{"compound": "trigonal LiNbO3", "system": "tin at the niobium position", "method": "DFT-r2SCAN", "net atomic charge of Sn from Bader analysis, defect charge state +2 [e]": 2.60, "net atomic charge of Sn from Bader analysis, defect charge state +1 [e]": 2.60}
{"compound": "step CH3OH* → CH2OH* + H* on TMM-precovered Ru(0001) (2.9 TMM/nm²)", "system": "1.02 nm² cell, tmm: trimethylenemethane", "method": "harmonic transition-state theory on rev-vdW-DF2", "remark": "this method missed its lab check on clean surfaces' barriers", "log10 of the forward rate constant in s⁻¹ at 200 °C": 3.6, "log10 of the forward rate constant in s⁻¹ at 300 °C": 4.7, "log10 of the forward rate constant in s⁻¹ at 400 °C": 5.6, "log10 of the reverse reaction rate per site in s⁻¹ at unit coverages and 300 °C": 8.0, "log₁₀ of the reaction probability per gas-surface collision at 300 °C, without blocking by the layer": -8.2}
{"compound": "hexagonal BN", "system": "nitrogen on the boron site adjacent to magnesium at the boron position, at the measured lattice, charge +2, spin 1/2, about C1 symmetry, nucleus: Mg with 4 N at 1.94 to 2.11 Å, part of the defect, 1.97 Å from the atom with the most spin", "method": "DD-PBE0 on HSE06 geometries", "²⁵Mg quadrupolar coupling constant CQ [MHz]": -14.4, "spin density integrated over the atom's Voronoi cell [electrons]": 0.000}
{"compound": "amorphous In-Ga-Zn oxide (In:Ga:Zn = 1:4:1)", "system": "Ga atom (bonded to 5 O; 2.46 Å from the defect) at an O vacancy (charge +2; the missing O was bonded to 1 In, 2 Ga and 1 Zn; nearest metals In at 2.4 Å, Ga at 2.5 Å, Zn at 2.7 Å, Ga at 2.8 Å and Zn at 3.2 Å)", "method": "DFT-r2SCAN", "remark": "such values missed their lab check; a learned potential made the glass; includes a lasting rearrangement of the glass; the sign means little, as η is near 1", "⁷¹Ga NMR quadrupolar coupling parameter C_Q [MHz]": 18.3, "electric field gradient asymmetry parameter": 0.95}
{"compound": "atomic Al adsorbed on Al/Co-terminated CoAl(110) precovered with 6.6 O per nm²", "system": "0.91 nm² cell", "method": "RPBE//rev-vdW-DF2", "remark": "the same calculation in rev-vdW-DF2 missed its lab check on clean surfaces", "formation energy relative to Al(s) [eV]": -0.68, "adsorption energy relative to that on the clean surface (positive = destabilized) [eV]": -0.34}
{"compound": "otherwise H-covered Si(110)", "system": "band of the wag of GeH2 bonded to Ge and Si (mixed with the bend of SiH bonded to three Si; one mode per cell) at the reacting site after the step Ge2H6(g) → Ge2H5* + H* (at two bonded surface atoms (bare Si and bare Si)), 1.3 nm² cell", "method": "DFT-PBEsol", "remark": "the product may have lower forms", "harmonic normal-mode frequency [cm⁻¹]": 585}
{"compound": "hexagonal La2O3", "space_group": "P-3m1", "system": "strontium at the lanthanum position, net spin 1 μB at charge 0 and 0 μB at charge -1", "method": "DD-r2SCAN", "remark": "the same atoms are lower as another defect; from an extrapolated curve; such values missed their lab check", "E(q = 0, Req of q = -1) − E(q = 0, Req of q = 0) [eV]": 1.03, "Huang–Rhys factor S for relaxation in charge state 0 from the geometry of charge state -1": 38}
{"compound": "ZrS2-supported SnSSe layer (Se-Sn-S bottom to top) in AbC BcA registry", "system": "sites lettered from the bottom, anions in capitals, strained to a common lattice", "method": "rev-vdW-DF2", "remark": "not checked against measurements", "electrostatic potential step Δφ across the slab (vacuum above minus below) [mV]": -368.0, "interlayer shear mode (SM) frequency for rigid layers [cm⁻¹]": 12.6, "ω_LBM (rigid layers) [cm⁻¹]": 33.7}
{"compound": "dissociation of adsorbed CHCCC to adsorbed CCCC and H on Sc/Si-terminated ScSi(010) (unit cell with c < a < b)", "method": "harmonic transition-state theory on RPBE//rev-vdW-DF2", "log10 of the forward rate constant in s⁻¹ at 200 °C": -1.7, "log10 of the forward rate constant in s⁻¹ at 300 °C": 0.8, "log10 of the forward rate constant in s⁻¹ at 400 °C": 2.6, "log10 of the reverse reaction rate per site in s⁻¹ at unit coverages and 300 °C": 0.0}
{"compound": "Pd2Si", "space_group": "P-62m", "system": "freestanding (0001) thin film (t = 0.55 nm), 3 atomic layers, both faces Pd/Si-terminated and cut 1.75 Å above the next Pd/Si layer, 300 K, current along [11-20]", "method": "RPBE on rescaled r2SCAN geometries", "remark": "not checked against measurements", "ballistic conductance normalised to width [G₀/nm]": 5.76, "area-normalized ballistic conductance [×10¹⁵ S/m²]": 0.808, "ballistic conductance per unit area normalised by its bulk value": 2.25, "bulk-normalized conductivity (CRTA, same τ as bulk)": 1.47}
{"compound": "α-Ga2O3", "system": "nickel at the gallium position, charge -1, 2 unpaired electrons, no free-carrier scattering, averaged over directions", "method": "HSE06 (partly with r2SCAN force constants) + T-matrix and Boltzmann transport", "remark": "the same calculation in r2SCAN missed its lab check on dopants that give free carriers; the defect's scattering is probably a little low; leaves out scattering by the defect's spin or reorientation", "threshold defect concentration (10% decrease in lattice thermal conductivity κ_lat, 300 K) [cm^-3]": 8.2e+20}
{"compound": "reaction Ti(N(CH3)2)3(Cp)* → Ti(cyclo[CCHCHCHCH])(N(CH3)2)3* + H* on Si-terminated C54-TiSi2(111) precovered with 2.8 (Cp) per nm²", "system": "1.82 nm² cell", "method": "harmonic transition-state theory on optB88-vdW//rev-vdW-DF2", "remark": "the same calculation in rev-vdW-DF2 missed its lab check on clean surfaces' barriers; may be too fast, as any rise to the separated fragments isn't counted", "log10 of the forward rate constant in s⁻¹ at 200 °C": -5.7, "log10 of the forward rate constant in s⁻¹ at 300 °C": -3.0, "log10 of the forward rate constant in s⁻¹ at 400 °C": -1.0, "log₁₀ of the reaction probability per gas-surface collision at 300 °C, without blocking by the layer": -13.1}
{"compound": "W interstitial in carbon-doped oxide (SiCOH) with CH3:Si = 2:3", "system": "charge 0, mean over cells", "method": "PBEsol on r2SCAN geometries", "remark": "not checked against measurements; the glass is a bond-switching model; an electronic state is unsure; a saddle is unconfirmed; a lower path may be missing; charge or spin leaves the guest in some cells", "Em (10 Å, from lowest-energy site) [eV]": 5.41}
{"compound": "gaseous Si2H3", "system": "name: disilenyl radical", "method": "binary-encounter-Bethe (BEB) theory on G0W0 levels//ωB97X-D3(BJ)", "remark": "not checked against measurements", "total ionization cross section at an incident electron energy of 10 eV [Å²]": 0.519, "total ionization cross section at an incident electron energy of 12 eV [Å²]": 1.54, "total ionization cross section at an incident electron energy of 15 eV [Å²]": 3.22, "total ionization cross section at an incident electron energy of 20 eV [Å²]": 5.66, "total ionization cross section at an incident electron energy of 30 eV [Å²]": 8.37, "total ionization cross section at an incident electron energy of 50 eV [Å²]": 9.53}
{"compound": "near-interface oxygen vacancy in a-La2O3/a-HfO2", "system": "3.2 Å into the amorphous HfO2 from interface 1, at a site bonded to 4 Hf", "method": "DFT-r2SCAN", "remark": "one site in one model; the glass itself may hold the carrier; the defect moves or rebonds away from this site; not converged with the cell's size; a lower structure may be missing; the same calculation in HSE06 missed its lab check", "+2/0 trap level above the valence band edge of amorphous La2O3 [eV]": 3.24}
{"compound": "zircon-type HfSiO4", "system": "fluorine at the oxygen position adjacent to aluminum at the silicon position, charge +1, spin 1/2, about C1 symmetry, nucleus: Hf with 8 O at 2.05 to 2.29 Å, 2.2 Å from the atom with the most spin", "method": "DFT-HSE06", "remark": "the isotropic part lacks core polarization", "¹⁷⁷Hf isotropic hyperfine parameter a_iso [MHz]": -14.0, "axial part (A∥ − A_iso)/2 of the ¹⁷⁷Hf hyperfine tensor [MHz]": -0.77}